1. VFe₅S₈ (Pm, no. 6): r2SCAN meta-GGA (remark: doubtful: the cell and its end members may not have kept one structure) energy of mixing from V3S4 and Fe3S4 in the P63/m structure 91.87 meV/atom